DFT results

Q: What does r2SCAN give for an O atom (bonded to 1 In, 1 Ga and 1 Zn; to 1 In, 1 Ga and 2 Zn without the defect; 3.37 Å from the defect) at interstitial H (charge -1; as a hydroxyl; nearest metals Zn at 2.3 Å, Zn at 2.5 Å, Ga at 2.6 Å, Zn at 2.6 Å and Ga at 2.7 Å) in am-InGaZnO4 (remark: not checked against measurements; a learned potential made the glass; metals trap two of the electrons, and in HSE06 such forms are almost never as stable as charge +1; without the cell's charged background, about 0.2 eV higher per unit of positive charge; with the core hole its sign may differ)?
A: The initial-state O 1s binding-energy shift (relative to its element's mean in the defect-free film) is 0.03 eV and the initial-state O 1s binding-energy shift (relative to the same atom without the defect) is -0.86 eV.